First-principles data

Compound; Symmetry; System; Theory; Density of states within about 0.4 eV of the Fermi level [states/eV per atom]
Sc₄S; R3̄m; P at the S position, 1/7 substitution; DFT (LDA); 1.410